DFT results

shorted FeCAP made of (001)-oriented Pca21 Hf₀.₅Zr₀.₅O₂ and (111)-oriented, titanium-terminated TiN electrodes, 8 cation layers thick, ordered alloy, rock-salt TiN strained to match the film, abrupt interfaces, single domain, polarization referenced to cubic fluorite, 1/2 extra N per outermost cation at the top interface, polarization pointing toward that interface / r²SCAN+rVV10 (remark: not checked against measurements; a band edge is near the Fermi level in r2SCAN+rVV10, so carriers may spill into the film) / out-of-plane electric field in the film (negative if it opposes the polarization) -3.4 MV/cm